First-principles data

Calculations on Sc(Sr) in Al3Sr3Ge2SbO14 [P321, no. 150] (substitution level 1/6) with RS-DDH yield a calculated largest gap near EF of 3.014 eV, a calculated occupied-unoccupied gap of 2.764 eV, a net μ_spin per cell of 1 μB and a max. atomic spin moment ms of 0.371 μB. Calculations on HfTi2VO8 [Cm] with PBEsol yield a calculated largest gap near EF of 2.217 eV and a calculated occupied-unoccupied gap of 0.102 eV. With r2SCAN+D3(BJ), we obtain for Va(Br)[0] in NbCl2BrI [Immm, no. 71] (30 atoms per supercell) a calculated largest gap near EF of 0.673 eV and a calculated occupied-unoccupied gap of 0.000 eV. With HSE06, we obtain for Al(Cd) in CdCN2 [R-3m, no. 166] (substitution level 1/8) a calculated largest gap near EF of 2.721 eV and a calculated occupied-unoccupied gap of 0.000 eV. Calculations on Va(Sb)[0] in CuSbS2 [P-1, no. 2] (32 atoms per supercell) with HSE06 yield a calculated largest gap near EF of 1.513 eV and a calculated occupied-unoccupied gap of 0.000 eV. Measurements on undoped CuSbS2 (phase not stated) find a band gap of 1.55 eV (300 K, indirect, optical absorption). With DD-r2SCANH, we obtain for Hg(In) in InZn2PN4 [Pmn21, no. 31] (substitution level 1/4) a calculated largest gap near EF of 2.115 eV, a calculated occupied-unoccupied gap of 0.413 eV, a net μ_spin per cell of 1 μB and a max. atomic spin moment ms of 0.359 μB. With HSE06, we obtain for Va(Cd)[0] (site 4 of 4) in ZnHgCd4S6 [P3m1, no. 156] (36 atoms per supercell) a calculated largest gap near EF of 1.546 eV and a calculated occupied-unoccupied gap of 0.000 eV. With HSE06, we obtain for As(S) (site 1 of 5) in Zn5CdS5Se [Cm, no. 8] (substitution level 1/15) a calculated largest gap near EF of 1.790 eV and a calculated occupied-unoccupied gap of 0.000 eV.